DFT results

We ran r2SCAN shifted to the HSE06 gap on LuGaO₃ (P6₃cm, #185) and found that its refractive index at 589 nm (across c) is 1.96 and its refractive index at 589 nm (along c) is 1.95.

We ran r2SCAN shifted to the HSE06 gap with spin–orbit coupling on Bi₂MgTe₄ (R-3m, #166) and found that its refractive index at 589 nm (across c) is 4.90 and its refractive index at 589 nm (along c) is 5.77.

When ScMn₂ (Cmcm, #63) is calculated with DFT (r2SCAN) (remark: metallic, and in good metals electrons carry most of the heat), the bulk over shear modulus is 1.10, the longitudinal sound speed is 5.35 km/s, the transverse sound speed is 3.43 km/s, the mean sound speed is 3.76 km/s, the Debye temperature is 438 K and the minimum lattice thermal conductivity is 1.0 W/(m K).

When CdCoCl₄ (C2/m, #12) is calculated with r2SCAN+U+rVV10, the hole mass (along b) is 0.91 m_e, the hole mass (at 10° from [10−1]) is 12 m_e and the hole mass (at 30° from the normal to the ab plane) is 19 m_e.

When Mg5In2Si2 (Cmce) is calculated with DFT (r2SCAN), the plasma frequency is 4.31 eV, the rms Fermi velocity is 7.48 ×10⁵ m/s, the resistivity times mean free path is 21.4 ×10⁻¹⁶ Ω m², the lowest plasma frequency is 2.80 eV, the highest plasma frequency is 4.96 eV and the resistivity times mean free path along best axis is 17.2 ×10⁻¹⁶ Ω m².

We ran r2SCAN+rVV10 on AcTeBr (Pnma, #62) and found that its energy of formation is -2.17 eV/atom.

We ran DFT (r2SCAN) on Sr₃Ni₇N₄ (Immm, #71) and found that its mean Bader basin volume (Sr) is 18.8 Å³, its mean Bader basin volume (Ni) is 16.8 Å³ and its mean Bader basin volume (N) is 11.6 Å³.

When RbPb₂NpBr₈ (P2/m, #10) is calculated with r2SCAN+rVV10, the sizes of spin moments (with spin-orbit coupling, Np) is 3.62 μB and the net spin moment (with spin-orbit coupling) is 3.88 μB per formula unit.

When C₇H₆BNO₂ (P2₁/c, #14) is calculated with r2SCAN+rVV10, the quadrupole coupling size (N) is 3.40 MHz and the highest NQR line (N) is 2.75 MHz.

We ran DFT (r2SCAN) on Ca₂Ir₄Ga₃Al (P-4m2, #115) and found that its energy of formation is -0.70 eV/atom.

We ran r2SCAN+rVV10 shifted to the HSE06 gap on C4H6PtS6 (P21/c) and found that its calculated onset above band gap is 0.05 eV, its onset of direct absorption at 10 per μm is 2.86 eV, its direct absorption at 589 nm is 8.4 per μm and its efficiency of an ideal solar cell 0.5 μm thick by direct absorption is 23.1 %.

When ZrPd4Zn2Ga (P4/mmm) is calculated with DFT (r2SCAN), the interband ε2 (3 eV) is 15 and the interband ε2 (5 eV) is 8.1.